DFT results

We ran PBEsol on a 3-atom Ir cluster on bare ZrN(100) (lowest form found, unreacted with the surface) (remark: the same calculation in r2SCAN+rVV10 missed its lab check) and found that its binding energy per atom relative to isolated adatoms (positive = bound) is 0.62 eV, its reaction energy for cluster(N) → cluster(N−1) + isolated adatom, all adsorbed is 0.91 eV, its E_form per atom (vs. bulk metal) is 1.57 eV and its binding energy per atom relative to free atoms (positive = bound) is 6.80 eV.